Computed values

Crystal, Space group, Case, Theory, Remark, Isotropic ⁶⁷Zn hyperfine coupling a [MHz], Axial ⁶⁷Zn hyperfine coupling b (A∥ = a + 2b) [MHz]
zincite (ZnO), -, "Au incorporated on the Zn sublattice, charge +2, spin 1/2, about Cs symmetry, nucleus: Zn with 4 O at 1.94 to 2.01 Å, 2.01 Å from the atom with the most spin, mean of 2 alike", r2SCAN on HSE06 geometries, the isotropic part lacks core polarization, -16.0, -2.38
ZnGaInO4, No. 10, "N interstitial defect, Ga and Zn ordered in rows, charge +2, spin 1/2, about Cs symmetry, nucleus: Zn with 3 O at 1.94 to 1.96 Å, 2.99 Å from the atom with the most spin, mean of 2 alike", PBEsol on HSE06 geometries, the isotropic part lacks core polarization, 9.32, 0.71